Computed values

Compound & Symmetry & Method & Result \\
\hline
NiCrB & C2/m & r2SCAN & Bader volume averaged over Cr sites 9.2 Å^3; Bader volume averaged over Ni sites 10.8 Å^3; Bader volume averaged over B sites 8.0 Å^3 \\
V₃Ti₂Cu₁₅S₂₀ & P4̄2m & r2SCAN & shortest V–S distance 2.20 Å; shortest Ti–S distance 2.26 Å; shortest Cu–S distance 2.28 Å \\
NiAs2 & Pbca & r2SCAN & enthalpy of formation -0.28 eV atom⁻¹ \\
Mn₁₃Y₁₀C₁₈ & I4̄3m & r2SCAN & G 98.2 GPa; tensile modulus 239 GPa; lateral contraction ratio ν 0.22; density ρ 5.74 g/cm3; bulk modulus under hydrostatic loading 142 GPa; universal elastic anisotropy (A_U) 0.13 \\
NaMoO₅P & C2/c & r²SCAN+U & Mo 4d orbital occupancy per atom 3.8; barycentre of the filled part of the Mo 4d band referenced to the valence band edge E_v -4.45 eV; P 3p orbital occupancy per atom 1.0; barycentre of the filled part of the P 3p band referenced to the valence band edge E_v -7.38 eV; O 2p orbital occupancy per atom 5.0; barycentre of the filled part of the O 2p band referenced to the valence band edge E_v -4.95 eV \\
IrCoFe₄ & C2/m & r2SCAN & shortest Fe–Fe distance 2.47 Å; shortest Fe–Co distance 2.48 Å; shortest Fe–Ir distance 2.55 Å \\
GaNiCe & P6̄2m & r2SCAN & L* 77; CIELAB a* 0.00; CIELAB b* (+ yellow, − blue) -2; chroma in the CIE L*a*b* colour space 2 \\
MgV₄O₁₀·4H₂O & P1̄ & r²SCAN+U & bulk modulus B 44 GPa \\
Ru₄NbY₃ & P4/mmm & r2SCAN & density of states at the Fermi energy 0.36 per eV per atom \\
AlRuCoSc & F4̄3m & r2SCAN & spectral position of the reflectivity minimum 420 nm; reflectivity at the dip wavelength 38 % \\
IrZr₂P & P2₁/m & r2SCAN & average Bader charge of Zr 1.69 e; average Bader charge of Ir -1.98 e; average Bader charge of P -1.40 e \\
TiK₂RbCl₆ & P1 & r²SCAN+U+rVV10 & shortest Ti–Cl distance 2.44 Å; shortest K–Cl distance 3.05 Å; shortest Rb–Cl distance 3.10 Å \\
Zn₅PdCa₂ & Cmcm & r2SCAN & average Bader charge of Ca 1.40 e; average Bader charge of Pd -1.22 e; average Bader charge of Zn -0.31 e \\
NaTlAu2Te2 & P-3m1 & r²SCAN+rVV10 & Tl-6s N(E_F) per eV per Tl atom 0.00; Tl-6p N(E_F) per eV per Tl atom 0.003; Au-5d N(E_F) per eV per Au atom 0.024; Te-5s N(E_F) per eV per Te atom 0.001; Te-5p N(E_F) per eV per Te atom 0.062 \\
ZnCo₂MnC & P4/mmm & r2SCAN & principal EFG component V_zz at the C site 0.10 ×10²¹ V/m²; η_Q(C) 0.00 \\
Y2MgRu5B2 & P4/mbm & r2SCAN & Bader volume averaged over Y sites 13.1 Å^3; Bader volume averaged over Mg sites 5.4 Å^3; Bader volume averaged over Ru sites 19.4 Å^3; Bader volume averaged over B sites 8.2 Å^3 \\